When ZnSnSb2 [I-42d] (+1.6% uniaxial strain along [110]) is calculated with GGA-PBEsol, the elastic strain energy is 1.555 meV/atom and the applied uniaxial stress (σ > 0 for tension) is 1.015 GPa.
When beta1-AlCu3 (-0.75% isotropic strain within the (110) plane) is calculated with EAM (force field), the elastic strain energy is 1.560 meV/atom and the half-trace of the in-plane stress tensor (compression negative) is -3.083 GPa.
When rock-salt NY [#225] (-1.5% isotropic strain within the (111) plane) is calculated with GGA-PBEsol, the elastic strain energy is 8.158 meV/atom and the half-trace of the in-plane stress tensor (compression negative) is -6.001 GPa.
When InCuFe2S4 (indium copper iron sulfide) [#121] ((001) biaxial strain, ε∥ = +1.5%, ε⊥ = 0) is calculated with SevenNet-0 (machine-learned potential), the elastic strain energy is 2.983 meV/atom and the half-trace of the in-plane stress tensor (compression negative) is 1.536 GPa.